r2SCAN+rVV10 and r2SCAN predicts that monoclinic BaAg$_{2}$GeSe$_{2}$S$_{2}$ [C2] (remark: signs depend on the cell's orientation) has a piezoelectric modulus d$_{14}$ of -1.3 pC/N, a piezoelectric modulus d$_{16}$ of 14.1 pC/N, a piezoelectric modulus d$_{21}$ of 2.9 pC/N, a piezoelectric modulus d$_{22}$ of 1.0 pC/N, a piezoelectric modulus d$_{23}$ of 0.2 pC/N and a piezoelectric modulus d$_{25}$ of 2.4 pC/N. r2SCAN+rVV10 and r2SCAN predicts that Al2SeS2 [I41md] (remark: signs depend on the cell's orientation) has a piezoelectric modulus d$_{15}$ of -5.1 pC/N, a piezoelectric modulus d$_{31}$ of -2.2 pC/N and a piezoelectric modulus d$_{33}$ of 2.7 pC/N. r2SCAN+U and HSE06 gives hexagonal zinc manganese oxide Zn$_{2}$Mn$_{3}$O$_{8}$ [P6$_{3}$mc] (remark: signs depend on the cell's orientation) a piezoelectric modulus d$_{15}$ of 0.3 pC/N, a piezoelectric modulus d$_{31}$ of 0.5 pC/N and a piezoelectric modulus d$_{33}$ of 0.1 pC/N. r2SCAN+rVV10 and r2SCAN gives Ga4SnSb2Se [I-42m] (remark: signs depend on the cell's orientation) a piezoelectric modulus d$_{14}$ of -9.3 pC/N and a piezoelectric modulus d$_{36}$ of -7.7 pC/N. r2SCAN+U and HSE06 gives tetragonal SmCrO$_{4}$ (samarium chromate(V)) [I4$_{1}$22] (remark: signs depend on the cell's orientation) a piezoelectric modulus d$_{14}$ of 3.1 pC/N. r2SCAN+rVV10 and PBEsol+U predicts that monoclinic MnIn$_{2}$Se$_{2}$S$_{2}$ [C2] (remark: signs depend on the cell's orientation) has a piezoelectric modulus d$_{34}$ of 7.2 pC/N and a piezoelectric modulus d$_{36}$ of 3.5 pC/N. r2SCAN+rVV10 and r2SCAN predicts that cubic In$_{4}$As$_{3}$P [P-43m] (remark: signs depend on the cell's orientation) has a piezoelectric modulus d$_{14}$ of 1.4 pC/N. r2SCAN+rVV10 and r2SCAN predicts that cubic MgTe (magnesium telluride) [F-43m] (remark: signs depend on the cell's orientation) has a piezoelectric modulus d$_{14}$ of 7.8 pC/N. r²SCAN predicts that K3V(O2)4 [I-42m] (remark: signs depend on the cell's orientation) has a piezoelectric modulus d$_{14}$ of -7.4 pC/N and a piezoelectric modulus d$_{36}$ of -30.1 pC/N. r²SCAN gives tetragonal Pt$_{2}$SeS [P-4m2] (remark: signs depend on the cell's orientation) a piezoelectric modulus d$_{15}$ of -5.8 pC/N and a piezoelectric modulus d$_{31}$ of 0.2 pC/N. r²SCAN gives half-Heusler NbIrGe [F-43m] (remark: signs depend on the cell's orientation) a piezoelectric modulus d$_{14}$ of -1.3 pC/N. r²SCAN predicts that β-LaSc3(BO3)4 [R32] (remark: signs depend on the cell's orientation) has a piezoelectric modulus d$_{11}$ of -15.5 pC/N and a piezoelectric modulus d$_{14}$ of 33.2 pC/N. r²SCAN predicts that hexagonal BaZrGe$_{3}$O$_{9}$ [P-6c2] (remark: signs depend on the cell's orientation) has a piezoelectric modulus d$_{22}$ of 0.6 pC/N. r²SCAN predicts that rhombohedral CaZn$_{2}$TeO$_{6}$ [R3] (remark: signs depend on the cell's orientation) has a piezoelectric modulus d$_{11}$ of -6.6 pC/N, a piezoelectric modulus d$_{14}$ of -3.2 pC/N, a piezoelectric modulus d$_{15}$ of 12.2 pC/N, a piezoelectric modulus d$_{22}$ of -0.1 pC/N, a piezoelectric modulus d$_{31}$ of 3.2 pC/N and a piezoelectric modulus d$_{33}$ of 3.8 pC/N. r2SCAN+U and HSE06 gives tetragonal FeIn(AsO$_{4}$)$_{2}$ [I-4m2] (remark: signs depend on the cell's orientation) a piezoelectric modulus d$_{15}$ of -7.5 pC/N and a piezoelectric modulus d$_{31}$ of 1.6 pC/N. r2SCAN and HSE06 gives triclinic lanthanum gadolinium oxide La$_{5}$Gd$_{3}$O$_{12}$ [P1] (remark: signs depend on the cell's orientation) a piezoelectric modulus d$_{11}$ of -0.6 pC/N, a piezoelectric modulus d$_{12}$ of 0.1 pC/N, a piezoelectric modulus d$_{13}$ of 0.0 pC/N, a piezoelectric modulus d$_{14}$ of -0.1 pC/N, a piezoelectric modulus d$_{15}$ of -0.1 pC/N and a piezoelectric modulus d$_{16}$ of -0.2 pC/N. r2SCAN+rVV10 and r2SCAN gives In3AsSe3 [Pmn21] (remark: signs depend on the cell's orientation) a piezoelectric modulus d$_{15}$ of 3.8 pC/N, a piezoelectric modulus d$_{24}$ of 15.0 pC/N, a piezoelectric modulus d$_{31}$ of -0.9 pC/N, a piezoelectric modulus d$_{32}$ of 2.3 pC/N and a piezoelectric modulus d$_{33}$ of -0.1 pC/N. r2SCAN+U and HSE06 gives orthorhombic bismuth molybdenum oxide BiMoO$_{4}$ [Pnc2] (remark: signs depend on the cell's orientation) a piezoelectric modulus d$_{15}$ of 103 pC/N, a piezoelectric modulus d$_{24}$ of 86.7 pC/N, a piezoelectric modulus d$_{31}$ of 2.4 pC/N, a piezoelectric modulus d$_{32}$ of 3.4 pC/N and a piezoelectric modulus d$_{33}$ of 20.5 pC/N. r²SCAN gives InNbO4 [Pnc2] (remark: signs depend on the cell's orientation) a piezoelectric modulus d$_{15}$ of 6.7 pC/N, a piezoelectric modulus d$_{24}$ of 34.2 pC/N, a piezoelectric modulus d$_{31}$ of 0.0 pC/N, a piezoelectric modulus d$_{32}$ of -0.8 pC/N and a piezoelectric modulus d$_{33}$ of 5.9 pC/N. r²SCAN predicts that LaGa3(BO3)4 [R32] (remark: signs depend on the cell's orientation) has a piezoelectric modulus d$_{11}$ of 9.5 pC/N and a piezoelectric modulus d$_{14}$ of -11.2 pC/N. r²SCAN gives B3 aluminum phosphide (remark: signs depend on the cell's orientation) a piezoelectric modulus d$_{14}$ of 0.0 pC/N. r²SCAN gives Y3WO6(BO3) [P63] (remark: signs depend on the cell's orientation) a piezoelectric modulus d$_{14}$ of -4.9 pC/N, a piezoelectric modulus d$_{15}$ of 11.0 pC/N, a piezoelectric modulus d$_{31}$ of 0.4 pC/N and a piezoelectric modulus d$_{33}$ of 1.3 pC/N. r2SCAN+rVV10 and r2SCAN predicts that monoclinic Se$_{2}$O$_{2}$F$_{2}$ [C2] (remark: signs depend on the cell's orientation) has a piezoelectric modulus d$_{34}$ of 18.2 pC/N and a piezoelectric modulus d$_{36}$ of -1.9 pC/N. r²SCAN gives monoclinic Ru$_{2}$As$_{3}$P [Pm] (remark: signs depend on the cell's orientation) a piezoelectric modulus d$_{31}$ of -0.2 pC/N, a piezoelectric modulus d$_{32}$ of -0.2 pC/N, a piezoelectric modulus d$_{33}$ of 0.3 pC/N and a piezoelectric modulus d$_{35}$ of 0.2 pC/N.